{"compound": "monoclinic Sb3AsS2Se4", "space_group": "Cm", "method": "r2SCAN+rVV10+SOC", "remark": "doubtful: the cell and its end members may not have kept one structure", "ΔH_mix relative to Sb2SSe2 (R-3m) and As2SSe2 (R-3m) [meV atom⁻¹]": 8.706}
{"compound": "monoclinic SbAs3S2Se4", "space_group": "Cm", "method": "r2SCAN+rVV10+SOC", "remark": "doubtful: the cell and its end members may not have kept one structure", "ΔH_mix relative to Sb2SSe2 (R-3m) and As2SSe2 (R-3m) [meV atom⁻¹]": 4.329}